First-principles data

Crystal	Symmetry	Case	Functional	Remark	Surface energy [J/m²]	experiment
fluorite CdF2	Fm-3m, No. 225	(111) surface plane, 15.6 Å thick	PET-OMAD-S (machine-learned potential)	-	0.40	-
orthorhombic BaFe2S3	Cmcm, No. 63	(110) surface plane, 6.6 Å thick	LDA	doubtful: it includes the strain energy of another functional's geometry	0.56	-
orthorhombic PtNiSi2	Pmn21, No. 31	(100) surface plane, 5.2 Å thick	PBE	-	1.61	-
ZrPtGe	F-43m	(110) surface, 8.7 Å film	SevenNet-0 (machine-learned potential)	-	1.28	-
orthorhombic Sb2Te3	Immm, No. 71	(100) surface plane, 6.5 Å thick	LDA	doubtful: it includes the strain energy of another functional's geometry	0.37	-
PbSnSe2	R-3m	(11-20) surface, 8.5 Å film	PBE	doubtful: it includes the strain energy of another functional's geometry	0.20	-
monoclinic ordered Si0.5Ge0.5O2	P21, No. 4	(100) surface plane, 13.0 Å thick	PBEsol	-	1.40	-
rhombohedral ordered MgS0.5Se0.5	R3m, No. 160	(11-20) surface plane, 6.2 Å thick	r2SCAN	doubtful: it includes the strain energy of another functional's geometry	0.61	-
cubic PdSe2	Pa-3, No. 205	(001) surface plane, 12.7 Å thick	PBEsol	-	0.35	-
TaGe2	P6222	(0001) surface, 4.5 Å film	PET-OMAD-S (machine-learned potential)	-	1.71	-
rhombohedral W3Re	R-3m, No. 166	(0001) surface plane, 4.5 Å thick	PBEsol	-	3.80	-
orthorhombic Ta2O5	Cmmm, No. 65	(010) surface plane, 6.6 Å thick	PET-OMAD-S (machine-learned potential)	-	0.78	-
orthorhombic NiGe	-	(100) surface plane, 7.9 Å thick	PET-OMat-S (machine-learned potential)	-	1.63	-
corundum-type In2O3	R-3c	(0001) surface, 4.9 Å film	LDA	doubtful: it includes the strain energy of another functional's geometry	1.34	-
wurtzite InP	-	(11-20) surface plane, 4.1 Å thick	r2SCAN	-	0.55	InP (F-43m): surface energy = 0.86 J/m² (single crystal, (110) face, indentation bend fracture)
orthorhombic ordered NiGe0.5Si0.5	Pmn21, No. 31	(100) surface plane, 5.0 Å thick	PET-OMat-S (machine-learned potential)	-	1.47	-
hcp Mg	-	(0001) surface plane, 10.3 Å thick	PBE	doubtful: it includes the strain energy of another functional's geometry	0.57	Mg (P63/mmc): mean surface energy = 0.79 J/m²
monoclinic Ni3Al4	C2/m, No. 12	(001) surface plane, 9.0 Å thick	PBEsol	-	1.63	-
trigonal SrAl2Si2	P-3m1, No. 164	(11-20) surface plane, 6.3 Å thick	WC	doubtful: it includes the strain energy of another functional's geometry	0.96	-
Ba	Fm-3m	(111) surface, 14.3 Å film	r2SCAN	-	0.32	-
HfZr2N3	P-3m1	(10-10) surface, 11.1 Å film	vdW-DF-cx	doubtful: it includes the strain energy of another functional's geometry	3.05	-
CdHgSTe	P3m1	(11-20) surface, 4.4 Å film	PBE	doubtful: it includes the strain energy of another functional's geometry	0.08	-
tetragonal ordered Hf0.5Zr0.5O2	I41/a, No. 88	(110) surface plane, 3.6 Å thick	RPBE	doubtful: it includes the strain energy of another functional's geometry	0.68	-
orthorhombic InI	Cmcm, No. 63	(001) surface plane, 7.0 Å thick	PBE	-	0.13	-